We ran GGA-PBE on SnPdCu2 (space group Pmn2_1) and found that its theoretical band gap is 0.0 eV.
When CdMgGe2As4 (space group P222_1) (superlattice, 2/2 stacking) is calculated with MACE-MPA-0 (machine-learned potential), the V/N is 26 Å3/atom.